DFT results

amorphous InGaZnO4, O atom (neighbours Ga at 1.89 Å (which has 4 O), Ga at 2.05 Å (5 O), In at 2.32 Å (5 O), In at 2.35 Å (5 O); 2.8 Å from the defect) at an O vacancy (charge 0; the missing O was bonded to 3 In and 1 Zn; nearest metals Zn at 1.6 Å, In at 1.6 Å, In at 2.3 Å, In at 2.5 Å and Ga at 3.6 Å) by LAK with a full core hole on r2SCAN geometries (remark: such values missed their lab check; a learned potential made the glass) → O K-edge onset energy relative to that of the same atom in the defect-free cell -0.60 eV, defect-induced shift of the same atom's O K-edge absorption centroid -0.09 eV